[r²SCAN] ordered Ge0.4Si0.6C, isolated sheet: density of states N(E) averaged over approximately EF ± 0.4 eV = 0.107 states/eV per atom